Calculated properties

r2SCAN+rVV10 predicts that Bi<sub>2</sub>HgO<sub>4</sub> (space group No. 12) has a mass density of 9.88 g/cm^3, a signed distance to the hull of all other phases (positive above) of 12 meV/atom and an atomization energy per atom of 3.54 eV/atom.